Computed values

At the r²SCAN + T-matrix and Boltzmann transport level, a Zr atom occupying a B lattice site in cubic BAs (defect charge +1, Zr in a relaxed off-site position, scattering by free carriers excluded, 1e20 defects per cm³) (remark: this method missed its lab check on dopants that give free carriers) shows a mean phonon relaxation rate due to defect scattering at 1.5 THz of 1.1 ns⁻¹, a mean phonon relaxation rate due to defect scattering at 2 THz of 4.5 ns⁻¹, a mean phonon relaxation rate due to defect scattering at 3 THz of 110 ns⁻¹, a mean phonon relaxation rate due to defect scattering at 4 THz of 150 ns⁻¹, a mean phonon relaxation rate due to defect scattering at 6 THz of 95 ns⁻¹ and a mean phonon relaxation rate due to defect scattering at 8 THz of 98 ns⁻¹.
According to HSE06 (partly with r²SCAN force constants) + T-matrix and Boltzmann transport, Cl on As's site in zinc-blende GaAs (space group F-43m) (neutral, Cl relaxed off the site, 1e20 defects/cm³) (remark: the same calculation in r2SCAN missed its lab check; rough, as an atom is too loosely held to be harmonic) has a mean phonon relaxation rate due to defect scattering at 0.5 THz of 1.6 ns⁻¹, a mean phonon relaxation rate due to defect scattering at 1 THz of 260 ns⁻¹, a mean phonon relaxation rate due to defect scattering at 1.5 THz of 64 ns⁻¹, a mean phonon relaxation rate due to defect scattering at 2 THz of 96 ns⁻¹, a mean phonon relaxation rate due to defect scattering at 3 THz of 88 ns⁻¹ and a mean phonon relaxation rate due to defect scattering at 4 THz of 180 ns⁻¹.